r2SCAN run on normal Si-Si bond in the near-interface region of SiO2 on (001)-oriented Si (model 3), 1.6 Å into the Si from interface 1, total charge 0, reaction: Si-Si + HCl → Si-Cl + H-Si (remark: one path at one site in one model; more than one step, with one saddle converged; not checked against measurements) finished: ΔETS vs. neutral site + HCl(g) = 1.90 eV
r²SCAN+rVV10 on rescaled rev-vdW-DF2 geometries run on hydrogen in-diffusion at Mo(100), from the most stable adsorbed state of H to its most stable absorbed state at depth ≤ 2.15 Å, at 1.3 atoms/nm² (remark: the same calculation in rev-vdW-DF2 missed its lab check) finished: overall energy barrier without zero-point correction = 1.45 eV
r2SCAN run on a-Ga-Zn-O (cation ratio Ga:Zn = 1:5), O atom (bonded to 4 Zn; 3.77 Å from the defect) at interstitial H (charge -1; as a hydroxyl; nearest metals Zn at 2.4 Å, Ga at 2.4 Å, Zn at 2.5 Å, Zn at 2.7 Å and Zn at 2.7 Å) (remark: not checked against measurements; a learned potential made the glass; metals trap two of the electrons, and in HSE06 such forms are almost never as stable as charge +1; includes a lasting rearrangement of the glass; without the cell's charged background, about 0.2 eV higher per unit of positive charge; with the core hole its sign may differ) finished: initial-state chemical shift of the O 1s binding energy from its mean in the defect-free film = -0.15 eV, initial-state O 1s core-level shift (CLS) from the same atom's binding energy in the pristine structure = 0.09 eV
r²SCAN molecular dynamics run on clean monoclinic HfO2(-111) surface, one impact of a neutral 50 eV Ar atom, incident at 75° from the normal, on a line that passes 0.52 Å from O at the top and 1.84 Å from Hf 0.9 Å below the top, slab at 0 K, depths below the host's highest atom, negative above it (remark: one trajectory, not a mean) finished: kinetic energy (KE) of the substrate atoms at a simulation time of 112.5 fs = 11.23 eV, kinetic energy (KE) of the substrate atoms at a simulation time of 152.7 fs = 12.20 eV, kinetic energy (KE) of the substrate atoms at a simulation time of 276.3 fs = 11.51 eV
r²SCAN+rVV10//rev-vdW-DF2 run on surface reaction Al(CH3CH(CH2)CH3)Cl(ads) → Al(CH3CH(CH2)CH3)(ads) + Cl(ads) on RuAl(110) with Al/Ru termination (remark: this method puts whole depositions too far uphill; the slab's lower magnetic state isn't used) finished: reaction energy with each species adsorbed separately = 0.05 eV
RPBE//r²SCAN+rVV10 run on I-terminated Si(100)-(2×1), one I per dimer atom, etch step (*Si)2(*SiI)SiI + Br(g) → (*Si)2SiIBr + *SiI• (Br• breaking the Si-Si dimer bond), simulation cell with a 1.18 nm² cross-section parallel to the surface (remark: r2SCAN+rVV10 missed its lab check on barriers; includes the strain of a crowded layer; semilocal DFT tends to lower or remove radicals' barriers) finished: E(TS) − E(adsorbed state) = 1.55 eV, reverse activation energy from an intermediate = 0.21 eV, overall energy barrier (largest energy rise from any state to any later state) = 1.63 eV
r²SCAN+rVV10//rev-vdW-DF2 run on CHC(O)CCHO + O → CC(O)CCHO + OH reaction with all species adsorbed on Ir(100) (remark: the same calculation in rev-vdW-DF2 missed its lab check; a lower minimum lies just before the saddle) finished: ETS − EIS, with the reactants adsorbed separately as the initial state = 0.76 eV
binary-encounter-Bethe (BEB) theory on G0W0 levels//ωB97X-D3(BJ) run on gaseous RhCp(CO)2, name: dicarbonyl(cyclopentadienyl)rhodium (remark: not checked against measurements) finished: electron-impact total ionization cross section (TICS) at 50 eV = 22.4 Å², electron-impact total ionization cross section (TICS) at 70 eV = 24.0 Å², electron-impact total ionization cross section (TICS) at 100 eV = 23.7 Å², electron-impact total ionization cross section (TICS) at 200 eV = 19.4 Å², electron-impact total ionization cross section (TICS) at 500 eV = 11.7 Å², electron-impact total ionization cross section (TICS) at 1000 eV = 7.14 Å²
r²SCAN on r²SCAN+rVV10 geometries run on bare Al(111), surface Al atom (bonded to 7 Al, and to O and C of the adsorbate; 0.3 Å above the adsorbate-free surface's top heavy atom) beside reacted CO2 (split into O (on Al) and CO (on Al)), coverage 0.91 per nm² (remark: other products may be lower) finished: ground-state QTAIM charge of Al = 1.21 e, Al Bader charge (core-hole state, incl. hole charge) = 0.24 e
r²SCAN+rVV10 run on a free-standing (100) film of 6 cation layers cut from polar orthorhombic (Pca21) HfO2, polar axis c, 1×2 cell, bare, doped with 1 Al for Hf and 1 F for O per 51 Å² cell, dopants in the middle layers (remark: not checked against measurements; the doped film is only metastable; the k-mesh can miss a band edge) finished: IE (higher-E_vac face) = 7.68 eV, ionization energy (IE) on the side with the lower vacuum energy = 7.51 eV, EA (higher-vacuum-level surface) = 3.43 eV, EA (lower-vacuum-level face) = 3.27 eV, calculated band gap Eg (counting any surface states) = 4.2 eV
optB88-vdW//rev-vdW-DF2 run on the reaction Rh(hfac)(CO)2* → Rh(CF3C(O)CC(CF3)O)(CO)2* + H* on Rh(111) precovered with 11.4 Al per nm², 1.57 nm² cell, hfac: hexafluoroacetylacetonate (remark: the same calculation in rev-vdW-DF2 missed its lab check on clean surfaces' barriers; the layer has a lower arrangement that the search missed; the surface itself rearranges; the layer rearranges into a higher form than its reference, and a lower one may exist; the search may have missed a lower arrangement of the layer) finished: saddle-point energy with respect to the gaseous reactant = -3.28 eV
RPBE//r²SCAN+rVV10 run on Ge(111) with every top Ge atom bearing a single Br, etch step (*Ge)3GeBr + NH3(g) → (*Ge)3Ge(NH2) + HBr(g) (NH3 replacing Br), simulation cell with a 1.25 nm² cross-section parallel to the surface (remark: not checked against measurements; other bonds change too) finished: ΔE_rxn (separated reactants → separated products) = 0.66 eV, final-state energy before desorption, relative to the separated reactants = 0.65 eV, energy to desorb the gaseous product = 0.01 eV
HISS run on interstitial H atom in the vicinity of the a-ZrO2/a-Al2O3 interface, 5.8 Å from interface 2 in a-ZrO2, bonded to 1 O for q = +1 and to 2 Zr for q = -1, EF at the VBM of a-ZrO2, relative to H2 molecules (remark: one site in one model; the H stays a proton, with its electrons on the stack's own atoms; not checked against measurements) finished: formation energy of the defect with charge q = 0 = 1.51 eV
HSE06 run on normal spinel Al2MgO4, Ni_i defect (remark: a lower state may be missing; less sure for a partly filled d or f shell; a charge may not be stable; the host's gap may be too narrow; this method missed its lab check) finished: (0/2-) charge transition level above the VBM = 7.09 eV, (0/2-) charge transition level below the CBM = 0.09 eV
r²SCAN+rVV10 run on F-covered α-cristobalite SiO2(101), 4.9 F per nm², ligand transfer F* + ZrCl4 → Cl* + ZrFCl3, which hands Cl to a top Si atom (originally bonded to 3 O and 1 F), simulation cell with a 1.63 nm² cross-section parallel to the surface finished: difference in zero-point energy between the transition state and the adsorbed state (TS minus adsorbed) = -0.01 eV, zero-point vibrational energy correction to the TS energy, with separated reactants as the zero of energy = 0.00 eV, ZPE correction to the adsorption energy before reaction = 0.01 eV, zero-point energy correction to the reaction energy, from separated reactants to separated products = -0.02 eV
r²SCAN+rVV10 run on shorted thin-film capacitor of wurtzite-structured Al0.67Sc0.33N(0001) with Ti-terminated TiN(111) as top and bottom electrodes, 8 cation planes thick, ordered alloy with zigzag chains of the rarer cation, rock-salt TiN strained to fit the film, abrupt single-domain model, polarized from bottom to top, with one added H atom in the layer of cation plane 3 from the bottom, one per 55 Å², neutral cell, planes counted from the interface that the polarization points away from (remark: not checked against measurements; the electrode is strained by up to 5.6%) finished: out-of-plane polar cation–anion displacement δz in cation plane 7 = 0.55 Å, out-of-plane polar cation–anion displacement δz in cation plane 8 = 0.59 Å
HSE06-D3(BJ)//r²SCAN+rVV10 run on amorphous HfOF2, ligand transfer F* + SiHCl(CH3)2 → Cl* + SiHF(CH3)2, which hands Cl to a top Hf atom (originally bonded to 6 F), simulation cell with a 1.39 nm² cross-section parallel to the surface (remark: not checked against measurements; one site of one small amorphous model) finished: energy of the deepest minimum found relative to the separated reactants = -1.39 eV, reaction energy from the most strongly bound state found to the separated products = 1.25 eV
r2SCAN run on wurtzite AlN (P63mc), Hf on Al's site next to a vacancy of N, net spin 0 μB at charge +2 and 1 μB at charge +1 (remark: the pair isn't bound at some charges; this method missed its lab check) finished: (2+/+) charge transition level above the VBM = 2.25 eV, (2+/+) charge transition level below the CBM = 2.66 eV
rev-vdW-DF2 run on uncovered (0001) face of ruthenium, band of the antisymmetric C-H stretch of CH3 bonded to N (2 modes per cell) at the reacting site after the step NMe2* → NMe* + CH3* (earlier: NMe2 is adsorbed alone), cell covering 1.0 square nanometres (remark: such values missed their lab check in r2SCAN+rVV10; the product may have lower forms) finished: intensity-weighted harmonic frequency ΣI_iω_i/ΣI_i = 2977 1/cm
r2SCAN run on amorphous In2O3, In atom (bonded to 6 O; 3.15 Å from the defect) at interstitial H (charge +1; as a hydroxyl; nearest metals In at 2.5 Å, In at 2.6 Å, In at 2.7 Å, In at 2.8 Å and In at 2.9 Å) (remark: not checked against measurements; a learned potential made the glass; without the cell's charged background, about 0.2 eV higher per unit of positive charge; with the core hole its sign may differ) finished: initial-state chemical shift of the In 1s binding energy from its mean in the defect-free film = 0.30 eV, initial-state In 1s core-level shift (CLS) from the same atom's binding energy in the pristine structure = 0.16 eV
r²SCAN ΔSCF on HSE06 geometries run on amorphous In3GaZn2O8 capped with amorphous HfO2, O atom (bonded to 1 H at 0.97 Å, 1 Ga at 1.90 Å and 1 In at 2.21 Å; bonded to the added H; 6.3 Å into the amorphous In3GaZn2O8 from the interface) at W on In's site with added H (charge +4; 4.5 Å into the amorphous In3GaZn2O8 from the interface) in a stack (remark: atoms' shifts narrowly missed their lab check; one small model of the interface; includes a wider rearrangement of the stack) finished: O 1s core-level shift (CLS) referenced to the same atom in the defect-free cell = 2.82 eV
DD-PBE0 on HSE06 geometries run on 4H-SiC, C-site Cl neighboring Si-site vanadium, 4H polytype, charge +2, spin 1, on the quasi-cubic site of C and the quasi-cubic site of Si, about C3v symmetry, nucleus: Si with 4 C at 1.85 to 1.93 Å, 2.68 Å from the atom with the most spin, mean of 3 alike (remark: the isotropic part lacks core polarization) finished: ²⁹Si Fermi contact term = -17.5 MHz, axial component b of the ²⁹Si hyperfine tensor (A∥ = a + 2b) = -0.79 MHz
PBEsol run on C-substituted o-HfO2 (Pca2₁, polar) with C on 1.56% of anion sites and compensating vacancies on 1.56% of O sites, homogeneous switching via polar/spacer layer exchange, stress-free Hf32CO62 cell (remark: not checked against measurements) finished: relative energy of the reversed state (initial state = 0, dopants not redistributed) = 12.9 meV per formula unit, Ps = ΔP/2 along the c axis = 49.9 μC cm⁻²
HSE06 on r²SCAN+rVV10 geometries run on polar orthorhombic (Pca21) ZrO2 with Ca on 3.12% of the cation sites and W on 3.12% of the cation sites, stress-free, one quasi-random Zr30CaWO64 cell, lowest unconstrained path found for polarization reversal in 32 formula units finished: calculated band gap Eg (at the transition state) = 4.3 eV